{"formula": "SrCaTiSnO6", "sg": "P4mm", "xc": "HSE06 hybrid DFT", "calculated smallest direct gap [eV]": 3.886}